When the reaction CoCl2 + HN(CH3)2 → Co(N(CH3)2)Cl + HCl in the gas phase is calculated with ωB97X-D3(BJ), the ΔrS(298 K, 1 bar) is 6.2 J/(mol K) and the ZPE correction to ΔH_rxn is -15.6 kJ/mol.
When interstitial H paired with Mn substituting for Mo in molybdenum (space group Im-3m, No. 229) (cell with 108 lattice sites, defect–defect distance 2.80 Å, 2 bridging host atoms, H 4-fold coordinated to Mo) is calculated with PBEsol on rescaled r²SCAN geometries (remark: not checked against measurements; the functionals find different magnetic states), the pair binding energy (positive when binding is favorable) is 0.059 eV.
When the gas-phase abstraction Co(Me-amd)2 + H → Co(CH3NC(CH2)NCH3)(Me-amd) + H2 (Me-amd: N,N'-dimethylacetamidinate) is calculated with PBE0-D3(BJ)//ωB97X-D3(BJ) (remark: the same calculation in ωB97M-V missed its lab check on activation energies), the activation enthalpy at 298 K (from separated reactants, quintet path) is 20.2 kJ/mol.
When F_O-P_Si in zircon-type ZrSiO4 (charge +1, spin 1/2, about Cs symmetry, nucleus: O with 1 P at 1.54 Å and 2 Zr at 2.27 to 2.28 Å, 1.54 Å from the atom with the most spin) is calculated with r²SCAN on HSE06 geometries (remark: this charge is never the stable one; in a test radical the isotropic part was over 25% off the all-electron value), the isotropic part of the ¹⁷O hyperfine tensor is -61.6 MHz and the electron–nuclear dipolar coupling constant T for ¹⁷O (A∥ = A_iso + 2T) is -15.2 MHz.
When gaseous ZnH2 (name: zinc dihydride) is calculated with binary-encounter-Bethe (BEB) theory on G0W0 levels//ωB97X-D3(BJ) (remark: this method missed its lab check), the total electron ionization (EI) cross-section maximum is 4.09 Å².
When the band of the Ge-H stretch of GeH bonded to three Si (one mode per cell) at the reacting site before the step Cl* + H* → HCl(g) (at two neighbouring top atoms (Ge-Cl and Ge-H)) on H/Si(111) (H-capped everywhere but the reacting site) (cell area 1.2 nm²) is calculated with rev-vdW-DF2 (remark: not checked against measurements), the out-of-plane IR intensity per cell is 15 km/mol.
We ran r²SCAN+rVV10 on the removal of one surface atom as Zr(g) on ZrN(100), initially unterminated, after 7.2 N/nm² were exchanged for 2 O each (0.84 nm² surface cell) (remark: not checked against measurements; a rebuilt layer, which a real surface needn't reach; an upper bound) and found that its energy required for removal at the least strongly held site found, any ligands being taken from the surface is 7.73 eV.
We ran ωB97M-V/SMD//B3LYP-D4 with no outer waters and a literature proton hydration energy on the aqueous-phase deprotonation [Fe(C2H3N3)2(H2O)4]³⁺ → [Fe(C2H3N3)2(OH)(H2O)3]²⁺ + H⁺ (ligand, in any protonation state: 1,2,4-triazole) (remark: this method missed its lab check; the method's mean absolute error on like measurements is 4.1 log units) and found that its acid dissociation exponent at 25 °C is -8.7 and its ΔrG⦵(25 °C) is -49.7 kJ/mol.